Simulation summary

regular O atom (as a self-trapping site) near the interface of amorphous Al2O3 on amorphous InGaZn4O7, 2.5 Å into the amorphous InGaZn4O7 from interface 2, at a site bonded to 3 In, Fermi level at the VBM of amorphous InGaZn4O7
functional: DFT-r2SCAN
remark: one site in one model; not checked against measurements
formation energy from the neutral site as built (charge 0): 0.00 eV